| formula | space group | system | theory | IP [eV] |
|---|---|---|---|---|
| Ag2Al2TeSe3 | C2 | (110) surface, ending in Se over Al, from the bulk band edges | HSE06 | 6.22 |